Simulation summary

With r²SCAN+rVV10, we obtain for PtVTe4 in P2/m, no. 10 a maximum ρλ over the transport axes of 64.5 ×10⁻¹⁶ Ω m².